[SevenNet-l3i5 (machine-learned potential)] In2GeSiO7 (space group Cm): cell volume per atom = 12.9 Å³/atom
[SevenNet-0 (machine-learned potential)] SrFe2As2 (Sr-122) (space group I4/mmm), (1 0 0) surface, 4.0 Å slab: surface energy σ = 0.96 J m⁻²
[MACE-MPA-0 (machine-learned potential)] FeTaO4 (iron(III) tantalate) (space group P21/c) (remark: not the ground state): GH = 92.92 GPa, Young's modulus (Voigt–Reuss–Hill average) = 239.2 GPa, Poisson's ratio from the Hill-averaged bulk and shear moduli = 0.287, speed of sound (longitudinal, polycrystalline) = 6.558 km/s, shear sound speed (polycrystalline) = 3.584 km/s, Debye temperature ΘD from the average sound velocity = 527.1 K
[GGA-PBE] ScSbSTe2, two-dimensional crystal: lattice constant a = 4.109 Å, vertical distance between the top and bottom atoms = 6.802 Å